Computed values

HfO2:K (6.25 cat%) in the monoclinic P21/c phase with compensating V_O on 4.69% of sites, stress-free, one quasi-random Hf30K2O61 cell
functional: r²SCAN+rVV10
⟨Z*⟩ of K: 1.26 e
⟨Z*⟩ of Hf: 5.04 e
⟨Z*⟩ of O: -2.52 e